Relaxed structures from a DFT study of Cl on Te's site next to In on Cd's site in CdTe (F-43m)

They can include metastable forms, forms that only their symmetry keeps from distorting, and reference structures, such as a clean host or a free molecule. Many lattices were held, and may come from another functional. Learned potentials proposed many of the starting structures, and made any amorphous part.

A supercell with the defect (107 Cd, 1 Cl, 1 In and 107 Te atoms), relaxed in r2SCAN:
216
Lattice="0 0 19.6721 0 19.6724 0 -19.6724 0 0" pbc="T T T"
Cd -19.54 0.133 0.033
Cd -9.829 3.276 0
Cd -3.267 3.281 0.011
Cd -6.555 6.553 -0.001
Cd -16.397 9.843 0.001
Cd -13.12 13.117 -0.001
Cd -16.391 16.406 0.011
In -2.901 16.762 0.382
Te -4.938 14.738 1.544
Te -11.471 1.638 1.641
Te -4.877 1.572 1.614
Te -8.176 4.898 1.644
Te -1.634 4.924 1.645
Te -18.035 8.201 1.641
Te -11.476 8.197 1.65
Te -4.919 8.197 1.637
Te -14.775 11.497 1.644
Te -8.218 11.454 1.639
Te -1.648 11.484 1.631
Te -18.102 14.797 1.613
Te -11.476 14.753 1.637
Te -14.747 18.038 1.645
Te -8.19 18.025 1.631
Te -17.944 1.727 1.692
Te -14.727 4.946 1.653
Cl -0.99 18.683 2.286
Cd -3.346 13.134 3.211
Cd -6.542 16.329 3.212
Cd -16.343 0.021 3.301
Cd -6.522 3.236 3.256
Cd -19.651 3.33 3.3
Cd -13.092 3.29 3.281
Cd -16.383 6.581 3.281
Cd -9.819 6.552 3.273
Cd -3.283 6.565 3.281
Cd -6.555 9.843 3.275
Cd -0.014 9.848 3.265
Cd -13.122 9.854 3.273
Cd -9.83 13.118 3.275
Cd -16.438 13.152 3.256
Cd -13.107 16.39 3.281
Cd -9.826 19.66 3.266
Cd -3.244 0.132 3.409
Cd -19.544 16.431 3.407
Te -1.665 14.797 4.849
Te -4.876 18.007 4.849
Te -8.182 1.627 4.906
Te -14.722 1.663 4.942
Te -18.009 4.949 4.942
Te -11.458 4.924 4.925
Te -4.918 4.908 4.908
Te -14.749 8.214 4.925
Te -8.192 8.199 4.915
Te -1.638 8.201 4.916
Te -18.046 11.491 4.905
Te -11.473 11.48 4.915
Te -4.911 11.481 4.913
Te -14.763 14.753 4.908
Te -8.191 14.761 4.913
Te -11.471 18.034 4.917
Te -1.586 1.726 5.006
Te -17.944 18.083 5.006
Cd -6.557 6.554 6.547
Cd -13.119 13.115 6.547
Cd -6.557 13.116 6.546
Cd -0.023 13.152 6.513
Cd -6.521 19.65 6.514
Cd -19.65 0.02 6.608
Cd -13.092 0.003 6.569
Cd -16.378 3.295 6.573
Cd -9.816 3.273 6.552
Cd -3.291 3.33 6.609
Cd -19.67 6.581 6.568
Cd -13.108 6.565 6.556
Cd -9.835 9.837 6.551
Cd -3.279 9.843 6.554
Cd -16.4 9.857 6.551
Cd -16.341 16.38 6.609
Cd -9.83 16.394 6.554
Cd -3.268 16.406 6.559
Te -11.457 1.645 8.203
Te -4.919 1.628 8.188
Te -18.009 1.662 8.228
Te -14.741 4.931 8.21
Te -8.188 4.916 8.196
Te -1.626 4.946 8.224
Te -18.027 8.215 8.202
Te -11.471 8.201 8.198
Te -4.916 8.194 8.188
Te -14.756 11.483 8.196
Te -8.195 11.477 8.189
Te -1.635 11.497 8.175
Te -18.044 14.753 8.188
Te -11.478 14.756 8.188
Te -4.912 14.76 8.184
Te -14.726 18.046 8.224
Te -8.175 18.037 8.176
Te -1.634 18.038 8.203
Cd -3.283 0.002 9.844
Cd -13.107 3.277 9.843
Cd -6.557 3.268 9.832
Cd -16.395 6.566 9.843
Cd -9.835 6.554 9.832
Cd -13.119 9.838 9.832
Cd -6.562 9.83 9.824
Cd -0.007 9.855 9.83
Cd -16.405 13.116 9.832
Cd -9.843 13.111 9.824
Cd -3.28 13.117 9.831
Cd -19.67 16.39 9.844
Cd -6.555 16.392 9.831
Cd -9.818 19.666 9.83
Cd -16.382 0.003 9.859
Cd -19.67 3.29 9.858
Cd -3.286 6.572 9.851
Cd -13.1 16.386 9.85
Te -14.748 1.645 11.493
Te -8.191 1.635 11.478
Te -1.638 1.638 11.479
Te -18.026 4.924 11.493
Te -11.471 4.918 11.48
Te -4.916 4.908 11.473
Te -14.753 8.201 11.48
Te -8.196 8.192 11.471
Te -1.63 8.197 11.475
Te -18.036 11.48 11.478
Te -11.479 11.475 11.471
Te -4.919 11.467 11.46
Te -14.763 14.756 11.473
Te -8.205 14.752 11.46
Te -1.642 14.753 11.475
Te -18.034 18.034 11.48
Te -11.475 18.042 11.475
Te -4.919 18.03 11.476
Cd -16.399 3.274 13.135
Cd -9.835 3.272 13.115
Cd -3.278 3.276 13.121
Cd -6.561 6.545 13.108
Cd -13.119 6.554 13.116
Cd -0.006 6.553 13.131
Cd -16.401 9.837 13.116
Cd -9.843 9.829 13.108
Cd -3.285 9.825 13.103
Cd -13.127 13.111 13.108
Cd -6.569 13.104 13.095
Cd -0.004 13.118 13.121
Cd -16.397 16.394 13.121
Cd -9.848 16.387 13.103
Cd -3.286 16.386 13.121
Cd -13.12 19.666 13.132
Cd -6.554 19.669 13.122
Cd -0.012 19.661 13.124
Te -4.919 8.181 14.746
Te -8.205 11.466 14.745
Te -1.64 11.455 14.733
Te -4.936 14.736 14.732
Te -11.491 14.752 14.746
Te -8.217 18.031 14.734
Te -18.045 1.627 14.769
Te -11.473 1.636 14.759
Te -4.91 1.633 14.761
Te -14.755 4.917 14.763
Te -8.195 4.909 14.756
Te -1.635 4.898 14.775
Te -18.036 8.199 14.759
Te -11.479 8.192 14.755
Te -14.763 11.477 14.756
Te -18.038 14.761 14.76
Te -14.774 18.037 14.775
Te -1.647 18.025 14.76
Cd -0.022 3.237 16.428
Cd -13.119 3.268 16.394
Cd -6.556 3.267 16.394
Cd -9.843 6.545 16.389
Cd -16.405 6.554 16.394
Cd -3.28 6.553 16.396
Cd -13.128 9.83 16.389
Cd -6.569 9.816 16.381
Cd -0.004 9.843 16.396
Cd -16.406 13.116 16.394
Cd -9.856 13.103 16.382
Cd -3.297 13.084 16.363
Cd -0.067 16.33 16.409
Cd -13.12 16.392 16.396
Cd -6.587 16.377 16.364
Cd -3.344 19.605 16.412
Cd -16.437 19.65 16.429
Cd -9.829 19.669 16.396
Te -14.763 1.629 18.032
Te -8.19 1.633 18.041
Te -18.043 4.909 18.033
Te -11.478 4.908 18.035
Te -4.912 4.905 18.039
Te -14.764 8.194 18.035
Te -8.205 8.181 18.031
Te -1.642 8.197 18.032
Te -18.038 11.481 18.04
Te -11.491 11.467 18.031
Te -4.936 11.452 18.015
Te -8.219 14.736 18.015
Te -1.734 14.74 18.015
Te -14.767 14.76 18.039
Te -4.929 17.934 18.021
Te -11.475 18.03 18.032
Te -1.664 1.572 18.074
Te -18.101 18.008 18.074
Cd -0.068 13.134 19.606
Cd -6.538 19.604 19.606
Cd -13.107 0.003 19.668
Cd -16.342 3.33 19.66
Cd -19.67 6.565 19.668
Cd -13.1 6.572 19.664
Cd -9.848 9.824 19.666
Cd -3.286 9.844 19.665
Cd -6.59 13.083 19.653
Cd -9.829 16.386 19.665
